PBEsol on HSE06 geometries predicts that interstitial Ir in hexagonal gallium nitride (charge +2, spin 1/2, about Cs symmetry, nucleus: Ga with 3 N at 1.86 to 2.08 Å and 1 Ir at 2.33 Å, 2.33 Å from the atom with the most spin, mean of 2 alike) (remark: this charge is never the stable one) has a CQ(⁶⁹Ga) of 59.4 MHz and a Voronoi atomic spin population ρ of 0.003 electrons. DD-PBE0 on HSE06 geometries gives the Ca-vacancy pair (Ca_Ga–V_Ga) in monoclinic gallium oxide (charge -1, spin 1/2, on the Ga site with 4 O at a mean 1.84 Å and the Ga site with 6 O at a mean 2.00 Å, about C1 symmetry, nucleus: Ga with 4 O at 1.83 to 1.85 Å, 3.96 Å from the atom with the most spin) a CQ(⁶⁹Ga) of 16.8 MHz and a Voronoi atomic spin population ρ of 0.001 electrons.